Computed values

GaAs (F-43m), in uniaxial strain normal to (111), lateral lattice held / r2SCAN / true stress at 1.2% tensile strain: 1.78 GPa / true stress at 3% tensile strain: 4.25 GPa / true stress at 6% tensile strain: 7.79 GPa / true stress at 9% tensile strain: 10.5 GPa / true stress at 12% tensile strain: 12.3 GPa
non-crystalline SiOCN with 11 atom % H (represented by Si40O40N18C10H14), reaction Si-O + H2O → Si-OH + H-O of one molecule with one Si-O bond, one site selected for low final-state energy, d(Si–O) = 1.67 Å, ∠Si–O–Si = 172°, attacked Si with 3 O and 1 C neighbors, leaving O with 2 Si / PBE0-D3(BJ) on r2SCAN+rVV10 geometries (remark: not checked against measurements; the glass is a bond-switching model) / ΔE(free molecule + empty glass → pre-reaction complex): -0.58 eV
near-interface trivalent silicon (two Si back bonds, one O back bond), HfO2/SiO2 bilayer on Si(001), 0.5 Å into the Si from interface 4, the lower (001) face of Si against SiO2, total charge 0, reaction: Si-H + H2O → Si-OH + H2 / r2SCAN+rVV10 (remark: one path at one site in one model; not checked against measurements) / reactant-state energy measured from the neutral passivated site and a gas-phase H2O molecule at infinite separation: -1.58 eV
reaction of OH⁻ with GeH(GeH3)2-H (a germanium cluster model) in water that breaks the Ge–H bond, 1 further explicit water, etchant at 1 mol/L, direct path with no adduct / r2SCAN-D4/SMD//B3LYP-D4 (remark: this method missed its lab check; with so few waters the separated reactants lie too high, so the etchant seems too reactive) / ΔGRC relative to isolated reactants (T = 25 °C): 24.4 kJ mol⁻¹ / free energy at 25 °C of the bond-cleaved intermediate with a new group on the centre, relative to the isolated reactants: 84.9 kJ mol⁻¹ / TS2 free energy referenced to the free reactants (H-transfer step, T = 25 °C): 82.1 kJ mol⁻¹ / G_rel of the product complex (25 °C, reference: infinitely separated reactants): 10.7 kJ mol⁻¹
clean TiN(100), inhibitor layer of butylsilane (bound by SiH3(nBu) → SiC4H11* + ½ H2), 1.78 nm² surface unit cell / RPBE//r2SCAN+rVV10 (remark: r2SCAN+rVV10 missed its lab check on layers' densities and losses; its electronic state is in doubt; the full layer is unfavourable at 200 °C and 100 Pa) / stepwise reaction energy per added molecule for a coverage increase from 5 to 5.6 molecules/nm²: 2.08 eV / stepwise reaction energy per added molecule for a coverage increase from 5.6 to 6.2 molecules/nm²: 6.13 eV
MoF6 adsorbed on the Mo(111) surface / detailed balance with unit sticking on rev-vdW-DF2 (remark: this method missed its lab check on binding energies) / desorption rate constant at 200 °C, log10(k/s⁻¹): -20.0 / desorption rate constant at 300 °C, log10(k/s⁻¹): -14.1 / desorption rate constant at 400 °C, log10(k/s⁻¹): -10.0
isolated neutral Mn–Hg atom pair, for the lowest state found, signed by the polarity of the mercury end / scalar-relativistic r2SCAN / dipole moment with the atoms 0.7 Å apart: 0.86 D / dipole moment with the atoms 0.8 Å apart: 1.34 D / dipole moment with the atoms 0.9 Å apart: 1.68 D / dipole moment with the atoms 1 Å apart: 1.72 D / dipole moment with the atoms 1.1 Å apart: 1.28 D / dipole moment with the atoms 1.2 Å apart: -0.49 D
isolated neutral Be–Sc atom pair, pair energy minus the sum of the isolated-atom energies, lowest state found / scalar-relativistic CCSD(T) (remark: not checked against measurements) / pair potential V(r) at r = 0.3 Å: 866.1 eV / pair potential V(r) at r = 0.35 Å: 598.9 eV / pair potential V(r) at r = 0.4 Å: 428.9 eV / pair potential V(r) at r = 0.45 Å: 318.1 eV / pair potential V(r) at r = 0.5 Å: 243.6 eV / pair potential V(r) at r = 0.6 Å: 152.1 eV
YPtP (P-6m2), r2SCAN structure / HSE06 + Boltzmann transport with a constant relaxation time (remark: the same calculation in r2SCAN missed its lab check on Hall coefficients for a constant mean free path; a component's sign depends on the scattering that is assumed) / ordinary Hall effect (OHE) coefficient in a weak a-axis magnetic field at 295 K (negative for electrons): -0.027 ×10⁻¹⁰ m³/C / weak-field ordinary Hall constant at 295 K for a c-axis field (positive if hole-like): 16.2 ×10⁻¹⁰ m³/C / orientationally averaged weak-field ordinary Hall coefficient at 295 K: 5.38 ×10⁻¹⁰ m³/C
abstraction Zn(CH3)2(g) + OH(g) → Zn(CH2)(CH3)(g) + H2O(g) / ωB97X-D3(BJ) / entropy change from separated reactants to the transition state on the doublet potential energy surface at 298 K and 1 bar: -120.7 J/(mol K) / ZPE correction to the doublet barrier height measured from the isolated reactants: -4.8 kJ mol⁻¹
Ti-substituted Pca2₁ ZrO2, 6.25% of cation sites, (001) thin film, in-plane biaxial strain -3%, one Zr30Ti2O64 quasirandom supercell, homogeneous ferroelectric switching along the Pbcm path in which O²⁻ penetrates the cation planes / HSE06 on r2SCAN+rVV10 geometries (remark: not checked against measurements) / energy barrier for polarization reversal: 105.9 meV per formula unit
(Mg, V)-codoped AlN in the rocksalt structure (16.7% and 8.33% of cation sites, respectively), fully relaxed, single Al36Mg8V4N48 SQS / r2SCAN+rVV10 / ECN of Al: 5.8 / average bond distance of Al to its bonded neighbors: 2.026 Å / ECN of V: 4.7 / average bond distance of V to its bonded neighbors: 1.926 Å / ECN of Mg: 5.9 / average bond distance of Mg to its bonded neighbors: 2.118 Å
Ru(0001) (clean surface), reaction Hf(MeCp)2Me(OMe) → C14H19HfO* + H* (by C-H scission; Hf(MeCp)2Me(OMe) = methoxo(methyl)bis(methylcyclopentadienyl)hafnium) at a full inhibitor layer of butanal (bound by butanal → C4H7O* + ½ H2; 3.8 per nm²), less one molecule per cell,, 1.57 nm² surface unit cell / r2SCAN+rVV10 (remark: not checked against measurements) / apparent activation energy relative to the separated reactants: -0.06 eV / activation barrier relative to the adsorbed state: 1.13 eV / change in transition-state energy on inhibition, inhibited minus uninhibited, most favourable site on each surface: 2.27 eV / adsorbed-product state energy with respect to the isolated reactants: -0.63 eV
the gas-phase dissociative electron attachment e⁻ + AlH3(OH2) → AlH3⁻ + H2O / r2SCAN-D4//ωB97X-D3(BJ) (remark: not checked against measurements) / 0 K thermochemical limit for the reaction: 0.24 eV
amorphous InGaZnO4, 12 non-hydroxyl O atoms (those within 4 Å of the defect) at interstitial H (charge +1; as a hydroxyl; nearest metals Zn at 2.2 Å, Ga at 2.3 Å, In at 2.4 Å, In at 2.6 Å and Zn at 2.7 Å) / r2SCAN (remark: not checked against measurements; a learned potential made the glass; without the cell's charged background, about 0.2 eV higher per unit of positive charge) / average O 1s XPS binding-energy shift (initial-state approximation, referenced to the same atoms without the defect): 0.14 eV
CpH adsorbed on Mo/N-terminated β-Mo2N(001) / detailed balance with unit sticking on rev-vdW-DF2 (remark: this method missed its lab check on binding energies) / desorption rate constant at 200 °C, log10(k/s⁻¹): -10.3 / desorption rate constant at 300 °C, log10(k/s⁻¹): -5.3 / desorption rate constant at 400 °C, log10(k/s⁻¹): -1.7
non-crystalline Al2O3 with 7.2 surface OH groups per square nanometer, reaction WF6 → WF5* + F* at a full inhibitor layer of aniline (bound by aniline + OH* → C6H6N* + H2O; 4.5 per nm²), cell footprint 1.11 nm², gas pressure set to 10 Pa / transition-state theory on r2SCAN+rVV10 (remark: not checked against measurements; a higher saddle may lie on the way; one patch of a glass that a learned potential made; the slab has a lower form; with estimated vibrations) / log10(ν / s⁻¹) of the reaction out of the adsorbed state at 400 °C: 10.7 / log k (base 10, k in s⁻¹) for the surface reaction from the adsorbed state at 400 °C: -5.8
Zn_Si at the (110) twin boundary of MnP-type NiSi, 1 solute atom per 0.68 nm² / r2SCAN (remark: not checked against measurements; the fracture surfaces are metastable) / ΔW_sep per solute atom (Rice-Wang), solute at the most stable site of either fracture surface, negative for embrittlement: 0.15 eV / Δ(2γ_int), solute at its most stable site on either fracture surface: 0.04 J m-2 / solute segregation energy to the free surface of NiSi, substitutional bulk reference, most favourable site on either fracture surface (negative favours segregation): -0.19 eV
the gas-phase dissociative electron attachment e⁻ + ZnCl2(NCMe) → ZnCl(NCMe)⁻ (as loosely held pieces) + Cl, NCMe: acetonitrile / r2SCAN-D4//ωB97X-D3(BJ) (remark: not checked against measurements) / 0 K thermochemical limit for the reaction: 2.46 eV
isolated neutral Li–V atom pair, for the lowest-energy unrestricted determinant found / scalar-relativistic PBE0 (remark: unlike r2SCAN's) / net number of unpaired spins at a separation of 0.25 Å: 0.00 / net number of unpaired spins at a separation of 0.3 Å: 0.00 / net number of unpaired spins at a separation of 1.1 Å: 0.00 / net number of unpaired spins at a separation of 1.3 Å: 4 / net number of unpaired spins at a separation of 1.5 Å: 4 / net number of unpaired spins at a separation of 1.6 Å: 4
short-circuited Ag(110)/wurtzite AlN(0001)/Ag(110) capacitor, idealized single-domain stack with sharp interfaces, film of 8 cation planes, its in-plane lattice imposed on cubic close-packed Ag / HSE06 band edges on the r2SCAN+rVV10 line-up (remark: this method missed its lab check; the electrode is strained by up to 7.0%; an electrode reconstructed) / Schottky barrier for electrons ΦBn (P away from the contact): 4.06 eV / electron barrier height for polarization directed toward the interface: 2.65 eV / φBp at the interface where P points from the electrode into the film: 1.57 eV / depth of the valence-band maximum below the electrode Fermi level (P toward the interface): 2.98 eV
an extra Sb atom in amorphous Si2N2O, mean over cells' lowest sites / HSE06 on r2SCAN geometries (remark: not checked against measurements; a learned potential made the glass; the guest binds to a flaw of the glass in some cells) / (+3/+2) level relative to the valence band maximum: 0.59 eV / (+2/+1) level relative to the valence band maximum: 1.11 eV / (+1/0) level relative to the valence band maximum: 2.41 eV / (0/−1) level relative to the valence band maximum: 2.72 eV
gas-phase electron–SiHBr2I collision process yielding the SiHBrI⁺ fragment ion, a neutral Br atom and 2 free electrons / r2SCAN-D4//ωB97X-D3(BJ) (remark: not checked against measurements) / 0 K thermochemical limit for the reaction: 11.32 eV
single Rh atom on freestanding 1H-WS2 monolayer with two adjacent S column vacancies (four S atoms missing), at its adsorption site / r2SCAN+rVV10 / Bader charge of Rh: -0.15 e / atomic moment of rhodium by Hirshfeld analysis: 0.76 μB / total magnetic moment: 1 μB / nearest-neighbor Rh–W distance: 2.49 Å
isolated neutral C–Cr atom pair, pair energy minus the sum of the isolated-atom energies, lowest state found / scalar-relativistic CCSD(T) (remark: not checked against measurements) / pair potential V(r) at r = 0.8 Å: 55.12 eV / pair potential V(r) at r = 0.9 Å: 29.65 eV / pair potential V(r) at r = 1 Å: 15.24 eV / pair potential V(r) at r = 1.1 Å: 7.072 eV / pair potential V(r) at r = 1.2 Å: 2.309 eV / pair potential V(r) at r = 1.3 Å: -0.444 eV
β-trisilicon tetranitride, hafnium dopant on a silicon site, charge -1, spin 1/2, about Cs symmetry, nucleus: Si with 4 N at 1.72 to 1.74 Å, 4.6 Å from the atom with the most spin / r2SCAN on HSE06 geometries / N↑ − N↓ in the atom's Voronoi cell: 0.021 electrons
zinc blende Al0.75Sc0.25N with Y on 2.08% of the cation sites, stress-free, one quasi-random Al35Sc12YN48 cell / r2SCAN+rVV10 / ECN of N: 3.8 / average bond distance of N to its bonded neighbors: 1.940 Å
hydroxylated wurtzite ZnO(0001), with 5.6 bridging OH per nm², inhibitor layer of butanethiol (bound by BuSH + OH* → C4H9S* + H2O), 1.44 nm² cell / rev-vdW-DF2//r2SCAN+rVV10 (remark: r2SCAN+rVV10 missed its lab check on layers' densities and losses) / stepwise reaction energy per added molecule for a coverage increase from 0 to 0.7 molecules/nm²: -0.66 eV / stepwise reaction energy per added molecule for a coverage increase from 0.7 to 1.4 molecules/nm²: -0.70 eV / stepwise reaction energy per added molecule for a coverage increase from 1.4 to 2.1 molecules/nm²: -0.88 eV / stepwise reaction energy per added molecule for a coverage increase from 2.1 to 2.8 molecules/nm²: -0.87 eV / stepwise reaction energy per added molecule for a coverage increase from 2.8 to 3.5 molecules/nm²: -0.61 eV / stepwise reaction energy per added molecule for a coverage increase from 3.5 to 4.2 molecules/nm²: -1.06 eV
gas-phase ion-pair formation e⁻ + GeF4(OMe2) → GeF3(OMe2)⁺ + F⁻ + e⁻ / r2SCAN-D4//ωB97X-D3(BJ) (remark: not checked against measurements) / 0 K thermochemical limit for the reaction: 8.99 eV
amorphous indium gallium oxide with an atomic In:Ga ratio of 1:5, hydroxyl's O at interstitial H (charge -1; with two electrons trapped on metals) / r2SCAN ΔSCF (remark: a learned potential made the glass; without the cell's charged background, about 0.2 eV higher per unit of positive charge; some sites include a lasting rearrangement of the glass; most sites are probably less stable than at charge +1) / average O 1s binding energy shift of 8 sites with respect to the O average in the defect-free film: 0.53 eV / O 1s chemical shift with respect to the average O 1s binding energy in the defect-free film, lowest of 8 sites: 0.22 eV / O 1s binding energy minus its mean over O atoms in the defect-free film, highest of 8 sites: 1.32 eV
the second transition state in the aqueous cleavage of the Sn-O bond of Sn(OH)3-OSn(OH)3 (a cluster model of SnO2) by HF2⁻ with NH4⁺, 3 further explicit waters, etchant at 1 mol/L, its parts already together, a path on which the metal first binds the new group; at this point: Sn-F forms and 2 H transfers / ωB97M-V/SMD//B3LYP-D4 / Sn-O Wiberg bond order (bond to the leaving group): 0.41 / IAO-derived charge of the tin center: 1.99 e / IAO charge on the leaving O: -0.87 e / WBI of the forming Sn–F bond: 0.07
H2S adsorbed on H-terminated 4H-SiC(0001), with one H on each top Si atom, intact molecule, surface coverage 1.02 nm^-2 / rev-vdW-DF2//r2SCAN+rVV10 (remark: not checked against measurements) / Ead (negative values indicate attraction to the surface): -0.12 eV